B33 TiNi in Cmcm | DFT-PBE | formation energy: -0.41 eV/atom; vs experimental value: TiNi (phase not stated): formation enthalpy = -67 kJ/mol (298 K)